Computed values

monoclinic SnMgAt₄ (No. 12), isolated sheet, 2-layer slab by r2SCAN+D3(BJ) → cleavage energy Ecl 0.2 J m-2
tetragonal RbClF (100) (No. 139), film thickness 7.9 Å by DFT (r2SCAN) → IP 5.3 eV
orthorhombic TiWNb₂O₈ (010) (No. 65), film thickness 3.4 Å by DFT (r2SCAN) → work function Φ 5.4 eV
cubic Sn₂Zn (No. 225), neutral H interstitial defect, 24-site supercell by vdW-DF-cx (remark: doubtful) → mean density of states in a window of roughly ±0.4 eV centred on EF 0.374 states/eV per atom
trigonal ordered Mg₀.₅Zn₀.₅S₀.₇₅Te₀.₂₅ (No. 156), neutral vacant Mg site (next to 1 S and 3 Te), 32-site supercell by PBE0 → calculated energy gap between occupied and unoccupied states 0.000 eV
AgCu4Al3 (P3m1), (11-20) surface, 6.8 Å film by DFT (PBEsol) → mean density of states in a window of roughly ±0.2 eV centred on EF 0.364 states/eV per atom
hexagonal TaHfB₄ (No. 191), neutral vacant Ta site, vs. pure elements, 54 atoms/cell by DFT (r2SCAN) → energy of formation 1.3 eV
tetragonal Al₂CuO₄ (No. 141), Na replacing Al, 1 of 8 replaced by DFT (PBEsol) → mean density of states in a window of roughly ±0.4 eV centred on EF 0.455 states/eV per atom, spin polarization near the Fermi level -60.34 %, total spin moment ms of the cell 5.998 Bohr magnetons, largest on-site spin moment 0.732 Bohr magnetons
monoclinic TiCsSe₂ (No. 15) by SevenNet-0 (machine-learned potential) → atomic volume 37 Å³/atom
hexagonal CdPbSe₂ (101̄0) (No. 186), film thickness 7.3 Å by DFT (r2SCAN) → calculated energy band gap 1.8 eV
tetragonal ordered In₀.₇₅Ga₀.₂₅As (No. 115), Sn replacing In (site 3 of 3), 1 of 12 replaced by DFT-LDA (remark: doubtful: it includes the strain energy of another functional's geometry) → substitution energy 0.8 eV
Ca3Y (P4/nmm), neutral Ca vacancy (site 1 of 3), 32-atom cell by hybrid DFT (HSE06) → mean density of states in a window of roughly ±0.4 eV centred on EF 1.002 states/eV per atom
Hf3Zr4CN6 (P1) by HISS → mean density of states in a window of roughly ±0.4 eV centred on EF 0.237 states/eV per atom
tetragonal MoHfO₄ (No. 141), Bi replacing Mo, 1 of 4 replaced by DFT (PBEsol) → total spin moment ms of the cell 5 Bohr magnetons, largest on-site spin moment 1.182 Bohr magnetons
cubic Cr₃Si (No. 223), Ta replacing Cr, 1 of 24 replaced by r2SCAN+rVV10 → substitution energy 0.4 eV
orthorhombic VOF₂ (No. 44), isolated sheet, 3-layer slab by LDA+U → IP 7.9 eV
SrCaTe4 (P4/nbm), (100) surface, 3.4 Å film by MACE-MPA-0 (machine-learned potential) → E_surf 0.4 J m-2
monoclinic CoCaBaN₂ (No. 12), S replacing N (5-fold site), S doping level: 8.33% by DFT (r2SCAN) → mean density of states in a window of roughly ±0.4 eV centred on EF 0.416 states/eV per atom, spin polarization near the Fermi level -36.84 %, total spin moment ms of the cell 10.32 Bohr magnetons, largest on-site spin moment 1.347 Bohr magnetons
Ni6GeTe2 (I4mm), (100) surface, 7.4 Å film by DFT (PBEsol) → E_surf 1.2 J m-2
hexagonal Pb₃Th₅ (No. 193), Y replacing Th (8-fold site), 1 of 20 replaced by hybrid DFT (HSE06) → mean density of states in a window of roughly ±0.4 eV centred on EF 0.554 states/eV per atom
tetragonal CoBa₂N₂ (001) (No. 139), film thickness 6.3 Å by DFT (PBEsol) → net magnetization 0.2 μ_B/atom
tetragonal VNa₂KO₄ (No. 121), Ba replacing Na, 1 of 8 replaced by SOGGA (remark: doubtful: it includes the strain energy of another functional's geometry) → substitution energy -0.1 eV
trigonal ordered Ga₁.₅Al₁.₅N₂As (No. 156), neutral vacant N site (site 4 of 4), vs. pure elements, 36 atoms/cell by DFT (r2SCAN) → energy of formation 3.1 eV
monoclinic V₃Se₄ (010) (No. 12), film thickness 8.3 Å by hybrid DFT (HSE06) (remark: not the ground state) → net magnetization 0.8 μ_B/atom